First-principles data

| crystal | space group | theory | K0 [GPa] |
|---|---|---|---|
| rhombohedral ordered NaTa0.5Nb0.5O3 | R3, No. 146 | MACE-MPA-0 (machine-learned potential) | 111 |